Calculated properties

Formula  Space group  Method  Remark  Energy relative to the composition-weighted average of Sr2SnO4 and Ba2SnO4 in their Cmce forms [meV atom⁻¹]
BaSrSnO4  Cmc2_1  PBE0  doubtful: it includes the strain energy of another functional's geometry  15.46